First-principles data

Within DD-RSH-CAM, a palladium substitutional on tantalum in B-Ta₂O₅ is found to have a dNN(Pd–O) at q = -5 of 2.05 Å and a magnitude of the Pd displacement from its lattice site for defect charge -5 of 1.14 Å.